Simulation summary

DFT (r2SCAN) gives Ti5IrPd4 (P4/mmm) a volume of 15.4 Å³ per atom.